DFT results

delafossite CuAlO2 (R-3m), +3% biaxial strain in the (10-10) plane, other dimensions held / PET-OMat-S+D3(BJ) (machine-learned potential) / elastic strain energy: 26.70 meV/atom / mean in-plane stress (negative in compression): 13.15 GPa
MgCd<sub>4</sub>S<sub>2</sub>Se<sub>3</sub> (R3m), under uniaxial strain of -1.5% in the [0001] direction / r2SCAN / elastic strain energy: 1.216 meV/atom / uniaxial stress σ (positive in tension): -0.956 GPa
Mg2ScSn (P4/mmm), +2.4% biaxial strain in the (001) plane / CHGNet 0.3.0 (machine-learned potential) / elastic strain energy: 2.140 meV/atom / mean in-plane stress (negative in compression): 0.761 GPa
stannite AZTS, (001) in-plane biaxial strain of +1% / optB86b-vdW / elastic strain energy: 0.650 meV/atom / mean in-plane stress (negative in compression): 0.498 GPa
cristobalite-type aluminium orthophosphate (I-4), under uniaxial strain of +0.75% in the [100] direction / LDA / elastic strain energy: 0.103 meV/atom / uniaxial stress σ (positive in tension): 0.256 GPa
Lu2Al2GaN5 (R-3m), -2.4% uniaxial strain along [1-100] / r2SCAN / elastic strain energy: 5.849 meV/atom / uniaxial stress σ (positive in tension): -7.697 GPa
rhombohedral perovskite potassium metaniobate, +1.5% strain along [1-100], no Poisson relaxation / PET-OMat-S (machine-learned potential) / elastic strain energy: 1.661 meV/atom / uniaxial stress σ (positive in tension): 2.554 GPa
zinc-blende ZnS (F-43m), (110) in-plane biaxial strain of +0.8% / Stillinger-Weber (force field) / elastic strain energy: 0.756 meV/atom / mean in-plane stress (negative in compression): 0.775 GPa